(100) monoclinic Co1 Ni2 surface (C2/m), 12.0 Å thick film / GGA-PBEsol / magnetization M: 1.00 μB per atom